Computed values

- calcite-type indium borate: r2SCAN meta-GGA E_f -2.29 eV/atom
- calcium hafnium sulfide (Pnma): r2SCAN meta-GGA E_f -2.04 eV/atom
- BaGa2O4 (P6322): r2SCAN meta-GGA E_f -2.42 eV/atom
- ZrSnO3 (R-3): r²SCAN+rVV10 E_f -2.70 eV/atom
- sodium hexachlorotitanate(III) (P2_1/c): r²SCAN+U E_f -2.01 eV/atom
- BaCa2As2 (P-3m1): r²SCAN+rVV10 E_f -1.42 eV/atom
- Cd2ZnS3 (Imm2): r2SCAN meta-GGA E_f -0.85 eV/atom
- LiTeI4 (Cccm): r²SCAN+rVV10 E_f -0.52 eV/atom
- InW3O9 (P6mm): r2SCAN meta-GGA E_f -2.16 eV/atom
- Zr3Cu (P4/mmm): r2SCAN meta-GGA E_f -0.07 eV/atom
- Zn2CoTeO6 (C2/c): r²SCAN+U E_f -1.49 eV/atom
- Ba3Bi2MgO9 (P-3m1): r2SCAN meta-GGA E_f -2.18 eV/atom
- NaC3H2O3N3·H2O (P-1): r²SCAN+rVV10 E_f -0.92 eV/atom
- KNaPrNbO5 (P4/nmm): r2SCAN meta-GGA E_f -2.89 eV/atom
- Cu2ZnGeTe4 (I-42m): r²SCAN+rVV10 E_f -0.20 eV/atom
- Cu2CdSiTeS3 (Cm): r2SCAN meta-GGA E_f -0.50 eV/atom
- AgFeV2O7 (P-1): r²SCAN+U E_f -1.93 eV/atom
- α-AgVO3 (C2/c): r2SCAN meta-GGA E_f -1.85 eV/atom
- SrGa2As2 (P2/m): r2SCAN meta-GGA E_f -0.79 eV/atom
- Ba2IrO6 (P6_3mc): r2SCAN meta-GGA E_f -1.77 eV/atom
- suolunite (Ca2Si2O5(OH)2·H2O): r2SCAN meta-GGA E_f -2.44 eV/atom
- BaSr2CaSe4 (P2/m): r²SCAN+rVV10 E_f -2.34 eV/atom
- Bi2TeS5 (Cmcm): r²SCAN+rVV10 E_f -0.16 eV/atom
- Gd3Bi5O12 (I-43m): r2SCAN meta-GGA E_f -2.24 eV/atom
- KLi2As (Pmmn): r2SCAN meta-GGA E_f -0.72 eV/atom
- BiAlTeO6 (P312): r2SCAN meta-GGA E_f -1.83 eV/atom
- corkite (PbFe3(PO4)(SO4)(OH)6): r²SCAN+U E_f -1.62 eV/atom
- germanium monosulfide (Imm2): r²SCAN+rVV10 E_f -0.22 eV/atom; vs expt.: GeS (Pnma): formation enthalpy = -17 kcal/mol, or -0.369 eV/atom (298 K)
- Tl2HgSiSe4 (I-42m): r²SCAN+rVV10 E_f -0.47 eV/atom
- Bi6SiTe10 (R-3m): r²SCAN+rVV10 E_f -0.20 eV/atom
- RhSn2 (Cmce): r2SCAN meta-GGA E_f -0.40 eV/atom
- molybdenum borocarbide (Cmcm): r2SCAN meta-GGA E_f -0.28 eV/atom